First-principles data

According to r2SCAN-L, neutral interstitial H in BaOsCoO6 (P312, trigonal) (periodic cell with 27 atoms) has a net μ_spin per cell of 4 Bohr magnetons and a largest single-site spin moment (m_max) of 1.148 Bohr magnetons.
At the DFT (r2SCAN) level, Pb6S5Te (C2/m, monoclinic) (remark: doubtful) shows an electron effective mass of 0.17 mₑ.
At the r2SCAN+D3(BJ)-ATM level, LuYO4 (Cm, monoclinic) shows a ΔH_f of -3.26 eV atom⁻¹.
According to HSE12, a 2D form of IrSnS4 (C2/m, monoclinic) (2-layer) has a work function Φ of 6.96 eV.
At the SOGGA level, the (100) surface of PdAgF4 (C2/m) (10.7 Å film) shows a work function Φ of 6.29 eV.
According to r2SCAN+rVV10, VSiSb (P4/nmm) has a ΔH_f of -0.33 eV atom⁻¹.
At the SevenNet-0 (machine-learned potential) level, AgGa4Al3 (C2/m) (remark: doubtful: it relaxed to a cell whose proportions differ from the given one's by over 8%) shows a bulk modulus B of 56 GPa.
At the hybrid DFT (HSE06) level, the (101) surface of PdAg4Zn5 (P4/mmm) (6.0 Å film) (remark: doubtful: it includes the strain energy of another functional's geometry) shows a specific surface energy of 1.08 J/m^2.
According to MACE-MPA-0 (machine-learned potential), FeCoPt (I4mm, tetragonal) has a bulk modulus B of 197 GPa.
At the DFT (PBEsol) level, ordered Mg0.8Zn0.2In (P4/mmm, tetragonal) shows an average volume per atom of 21.9 A^3/atom.
At the PBEsol+D3(BJ) level, a 2D form of ordered GaTe0.5Se0.5 (C2/m, monoclinic) (2-layer) shows a hole effective mass m_h* harmonically averaged over directions of 1.756 mₑ.
At the DFT (PBEsol) level, Ti3Ta2Ru4Co (P4mm, tetragonal) shows a bulk modulus B of 240 GPa.
At the SG4 level, the (110) surface plane of Hf2TaAu (P4/mmm, tetragonal) (7.1 Å thick film) shows an electronic density of states near the Fermi level (within about 0.2 eV) of 1.072 states/eV per atom.
At the DFT (LDA) level, a 2D form of ordered HfSe1.2Te0.8 (Cm, monoclinic) (2-layer) shows an electronic density of states near the Fermi level (within about 0.2 eV) of 0.135 states/eV per atom.
At the hybrid DFT (HSE06) level, Ti2Ta2NbRu5 (P4/mmm, tetragonal) (remark: doubtful: it includes the strain energy of another functional's geometry) shows a ΔH_f of -0.70 eV atom⁻¹.
At the DFT (PBEsol) level, SnSi8C (R3m) shows a lowest ω_opt(Γ) (< 0 if imaginary) of 52.31 1/cm.